{"formula": "La6OsInGe", "sg": "Immm", "xc": "r²SCAN", "density [g/cm³]": 7.07, "cohesive energy [eV/atom]": 4.68, "states at Fermi level [per eV per atom]": 0.85}